{"compound": "monoclinic BiSe2", "space_group": "C2/m, monoclinic", "method": "Boltzmann equation in r2SCAN+rVV10", "share of the lattice thermal conductivity that is tunnelling between modes at 300 K by the Boltzmann equation in r2SCAN [%]": 10.80, "ratio of the lattice thermal conductivity in r2SCAN with dispersion forces at 300 K in the best direction to that in the worst": 3.88, "lattice thermal conductivity in its worst direction at 300 K by the Boltzmann equation in r2SCAN [W/(m K)]": 0.51, "mean width of the phonons, as a share of their frequency, in r2SCAN with dispersion forces at 300 K [%]": 3.8, "mean lattice thermal conductivity at 300 K by the Boltzmann equation in r2SCAN [W/(m K)]": 1.21}
{"compound": "AlScO3 perovskite", "method": "r²SCAN", "computed least direct gap [eV]": 5.37}
{"compound": "HfSiO4", "space_group": "I41/amd", "method": "the Bethe-Salpeter equation for an X-ray absorption spectrum (on r2SCAN's bands)", "cross-section at the first peak of the O K edge by the Bethe-Salpeter equation [Mb]": 1.62}
{"compound": "triclinic TiFeO3", "space_group": "P-1, triclinic", "method": "HSE06, on the structure from r2SCAN+U", "electronic permittivity in HSE06": 5.27}